Simulation summary

Calculations on solid Y(C11H24N3)(C5H5)2 (C11H24N3 has SMILES CC(C)[N-]C(=NC(C)(C)C)NC(C)C) (molecular crystal, space group Pbca, 8 formula units per primitive cell, hypothetical packing copied from the Er analogue) with rev-vdW-DF2 yield an Y-N bond length (avg.) of 2.304 Å, an Y-C bond length (avg.) of 2.671 Å, a shortest non-bonded C...H distance between molecules of 2.68 Å, a min. intermol. H-H dist. of 2.15 Å and a min. intermol. C-C dist. of 3.49 Å.